First-principles data

Crystal; Symmetry; System; Method; Remark; Result
MnRe₂O₈; P3̄m1; under biaxial strain of +1% in the (0001) plane; rVV10; not the ground state; "highest spin moment of any atom 4.168 Bohr magnetons; E_strained − E_unstrained 0.566 meV/atom; average in-plane normal stress (+ tensile, − compressive) 0.557 GPa"
Ti₈CuPdZn₂; I4/mmm; -; PET-OMAD-S (machine-learned potential); without LO-TO splitting; highest optical phonon frequency at Γ 288 cm⁻¹